formula	symmetry	system	theory	remark	result
Si(111) with CH₃ chemisorbed on all top-layer Si atoms, one per atom	-	B atom (in BF2; bonded to 2 F, and to C of the surface) of reacted BF3 (split into CH3BF2 (with CH3 from the slab, with no bond to the surface) and F (on Si)), surface concentration Γ = 0.87 nm⁻²	r2SCAN on r2SCAN+rVV10 geometries	other products may be lower; less sure, as electrons probably drifted into a level that the hole pulls down	Bader charge on B in the core-hole state, including the charge of the hole 1.55 e; ΔN_Bader of the adsorbate (core-hole state minus ground state, overestimates charge transfer) 1.21
4H-carborundum	P6₃mc	B(Si)-Fᵢ associate, 4H polytype, charge 0, on the Si site with 4 C at 1.89 to 1.90 Å, atom: B with 1 F at 1.52 Å and 3 C at 1.67 to 1.72 Å, part of the defect	r²SCAN	-	B Bader charge q (ground state) 1.87 e
cubic boron nitride	-	N(B) defect, charge +2, atom: B with 4 N at 1.54 to 1.63 Å, 2.6 Å from the defect	r²SCAN	-	B Bader charge q (ground state) 2.20 e; defect-induced change in the Bader charge on boron 0.01 e
(2×2)-O/Ru(0001) (0.25 ML, hcp hollow)	-	B atom (in BH2; bonded to 2 H, and to O and 3 Ru of the surface) of reacted BH3 (split into BH2 (on O and Ru) and H (on Ru)), surface concentration Γ = 0.99 nm⁻²	r2SCAN on r2SCAN+rVV10 geometries	other products may be lower	ground-state q_Bader(B) 1.54 e; Bader charge on B in the core-hole state, including the charge of the hole 0.54 e; ΔN_Bader of the adsorbate (core-hole state minus ground state, overestimates charge transfer) 1.25
alpha-quartz SiO2	P3221	B on Si's site next to interstitial Na, charge 0, atom: B with 4 O at 1.43 to 1.52 Å, part of the defect	r²SCAN	-	B Bader charge q (ground state) 2.44 e
pristine iridium (111) substrate	-	B atom (in B2H3; bonded to 2 H and B, and to 2 Ir of the surface; one of 2 alike) of reacted B2H6 (split into B2H3 (on Ir) and 3 × H (on Ir)), surface concentration Γ = 0.98 nm⁻²	r2SCAN on r2SCAN+rVV10 geometries	other products may be lower	ground-state q_Bader(B) 1.12 e; Bader charge on B in the core-hole state, including the charge of the hole -0.39 e; ΔN_Bader of the adsorbate (core-hole state minus ground state, overestimates charge transfer) 1.36; peak-to-peak variation of the initial-state boron 1s shift among like atoms 0.26 eV